Computed values

| crystal | case | theory | remark | average Born effective charge of Pb along the a axis [e] | mean Born effective charge Z*bb of Pb [e] | mean cc component of the Born effective charge tensor of Pb [e] | average Born effective charge of Sr along the a axis [e] | mean Born effective charge Z*bb of Sr [e] | mean cc component of the Born effective charge tensor of Sr [e] |
|---|---|---|---|---|---|---|---|---|---|
| Ruddlesden-Popper Sr4Ti3O10 supercell (2 f.u.) in which Pb replaces 4 of the Sr atoms | lowest-energy ordering found, stress-free, space group P1, RP reference cell with a ≤ b | PBEsol on r²SCAN+rVV10 geometries | not checked against measurements; its symmetry isn't settled | 3.76 | 2.97 | 3.26 | 2.58 | 2.59 | 2.81 |